transition-state theory on optB88-vdW//r2SCAN+rVV10 predicts that (cyclopentadienyl)tris(dimethylamido)zirconium adsorbed on a full inhibitor layer of aniline (bound by aniline → C6H6N* + ½ H2; 2.7 per nm²), less one molecule per cell, on clean tungsten (110) surface (A = 1.48 nm², P = 10 Pa) (remark: not checked against measurements; with estimated vibrations) has a log10 θeq of the intact molecule at 250 °C, neglecting reactions of -5.5.
transition-state theory on HSE06-D3(BJ)//r2SCAN+rVV10 gives the reaction MoOCl4 → MoOCl3* + Cl* on SiO2 (amorphous, 4.1 surface F per nm²) (A = 1.45 nm², P = 10 Pa) (remark: r2SCAN+rVV10 missed its lab check on sticking probabilities; one patch of a glass that a learned potential made; the slab has a lower form; with estimated vibrations) a log10 of the rate constant from the adsorbed state in s⁻¹ at 250 °C of -15.3.
r2SCAN+rVV10 predicts that the reaction Ru(tmm)(CO)3 → Ru(tmm)(CO)2* + CO* (Ru(tmm)(CO)3 = tricarbonyl(trimethylenemethane)ruthenium) at a full inhibitor layer of 1,3-dimethylimidazol-2-ylidene (bound by IMe → C5H7N2* + ½ H2; 3.4 per nm²) on clean TiN(100) (slab cell with a surface area of 1.78 nm²) (remark: an unconfirmed saddle; its electronic state is in doubt) has a Bader charge on the reacting Ti atom in the transition state of 1.86 e, a Bader charge on the reacting Ru atom in the transition state of 0.74 e and a Bader charge on the reacting C atom in the transition state of 0.86 e.
transition-state theory on ωB97M-V//r2SCAN+rVV10 gives the reaction [C6H5N]H* + ZrCp(NMe2)3 → [C6H5N]Zr(C5H5)(NMe2)2* + HNMe2 (ZrCp(NMe2)3 = (cyclopentadienyl)tris(dimethylamido)zirconium) at a full inhibitor layer of aniline (bound by aniline + OH* → C6H6N* + H2O; 4.2 per nm²) on amorphous HfO2 with 6.7×10¹⁴ OH/cm² (A = 1.19 nm², P = 10 Pa) (remark: not checked against measurements; from a constrained structure, not a true saddle; one patch of a glass that a learned potential made; with estimated vibrations) a log10 of the rate constant from the adsorbed state in s⁻¹ at 250 °C of -21.8.
r2SCAN+rVV10 gives the reaction MoF6 → MoF5* + F* on clean ruthenium (10-10) surface (slab cell with a surface area of 0.92 nm²) (remark: r2SCAN+rVV10's magnetism here may be an artefact) a Mo–F separation at the saddle point for the bond that breaks of 2.98 Å, a lower limit of the transition-state imaginary frequency of 63 cm-1 and a ΔE_ZPE of the transition state with respect to the isolated reactants of -0.02 eV.
rev-vdW-DF2//r2SCAN+rVV10 predicts that the reaction HfCl4 → HfCl3* + Cl* at a full inhibitor layer of phenol (bound by phenol → C6H5O* + ½ H2; 4.7 per nm²), less one molecule per cell, on clean copper (111) surface (slab cell with a surface area of 1.48 nm²) (remark: not checked against measurements; the inhibitors move aside, over an unknown barrier) has a ΔE_rxn (separated reactants → adsorbed products) of 0.11 eV.
transition-state theory on HSE06-D3(BJ)//r2SCAN+rVV10 predicts that bis(ethylcyclopentadienyl)ruthenium adsorbed on a full inhibitor layer of ethanol (bound by EtOH + OH* → C2H5O* + H2O; 3.4 per nm²) on amorphous MoO3 slab with a surface OH density of 4.1 per nm², modeling the native oxide on molybdenum (slab cell with a surface area of 1.46 nm²) (remark: not checked against measurements; its electronic state is in doubt; one patch of a glass that a learned potential made; with estimated vibrations) has an Arrhenius desorption activation energy of the intact molecule at 250 °C of 0.85 eV, a log10 of the molecular desorption rate constant in s⁻¹ at 150 °C of 8.0, a log10 of the molecular desorption rate constant in s⁻¹ at 250 °C of 10.0 and a log10 of the molecular desorption rate constant in s⁻¹ at 350 °C of 11.3.